First-principles data

| compound | symmetry | method | result |
|---|---|---|---|
| Tl2U3TiO12 | No. 166 | HSE06 | calculated minimum direct band gap 3.66 eV; calculated band gap in the presence of spin-orbit coupling 2.98 eV; calculated direct band gap with SOC 3.13 eV |
| C16H6AuCuF10N2 | No. 1 | r2SCAN+rVV10 | bulk modulus B 15 GPa |